Within rVV10, 1T-TiSSe is found to have a min. optical phonon freq. at Γ (imag. as negative) of 115.1 cm^-1.